Calculated properties

a-InGaZnO4 obtained at a quenching rate of 3 K ps⁻¹, O atom (bonded to 1 In, 1 Ga and 1 Zn; 2.79 Å from the defect) at an O vacancy holding two H (charge +2; as one H on metal and a hydroxyl; the missing O was bonded to 1 In, 1 Ga and 2 Zn; nearest metals Ga at 1.9 Å, Zn at 2.1 Å, Zn at 2.5 Å, In at 2.6 Å and Ga at 3.5 Å) by HSE06 on r2SCAN geometries (remark: such values missed their lab check; a learned potential made the glass; includes a lasting rearrangement of the glass) → oxygen-17 quadrupolar coupling C_Q 5.48 MHz